Calculated properties

formula; space group; case; method; mean atomic volume [Å^3/atom]
trigonal Hg₄Zn₂S₃Se₃; P3m1; -2.25% biaxial strain in the (0001) plane; DFT-r2SCAN; 24.7